Computed values

compound, case, theory, remark, activation barrier (from the start of the path) [eV]
otherwise H-covered Si(001)-(2×1) with SB steps (rebonded), "reaction BH3(g) → BH2* + H* (dissociative adsorption) at two neighbouring rebonded atoms at a step's foot (bare Si and bare Si), 4.73 nm² cell", r2SCAN+rVV10, this method missed its lab check on barriers; no saddle was found, 0.00